DFT (PBE) run on CuAu-ordered In0.5Ga0.5P, +3% biaxial strain in the (001) plane finished: strain normal to the (001) plane = -2.864 %
DFT (PBEsol) run on Sr2RuNbO6 (#87), -1.6% biaxial strain in the (001) plane finished: strain normal to the (001) plane = 1.181 %
DFT (PBEsol) run on La2RuAlO6 (#87), +0.75% biaxial strain in the (001) plane finished: strain normal to the (001) plane = -0.581 %
DFT (PBEsol) run on copper zinc tin sulphide (#82), +1.6% biaxial strain in the (001) plane finished: strain normal to the (001) plane = -2.067 %
DFT (PBE) run on Sr2TiSnO6 (#87), +1.2% biaxial strain in the (001) plane finished: strain normal to the (001) plane = -0.818 %
DFT (PBEsol) run on Fe2Co3Ni3 (#99), +1.5% biaxial strain in the (001) plane finished: strain normal to the (001) plane = -1.815 %
r2SCAN meta-GGA run on HfTiVN3 (#107), +2.4% biaxial strain in the (001) plane finished: strain normal to the (001) plane = -1.195 %
DFT (PBEsol) run on Ruddlesden–Popper Li2SrNb2O7 (#139), -1.5% biaxial strain in the (001) plane finished: strain normal to the (001) plane = 2.164 %
DFT (PBEsol) run on SrRuO3 (I4/mcm), +1.5% biaxial strain in the (001) plane finished: strain normal to the (001) plane = -1.339 %
DFT (PBE) run on Li2ZnSnSe4 (#82), +1% biaxial strain in the (001) plane finished: strain normal to the (001) plane = -1.218 %
DFT (PBE) run on ordered Cd0.5Hg0.5Se (#115), -3% biaxial strain in the (001) plane finished: strain normal to the (001) plane = 4.171 %
DFT (PBEsol) run on LuSi2NbO8 (#119), +3% biaxial strain in the (001) plane finished: strain normal to the (001) plane = -1.535 %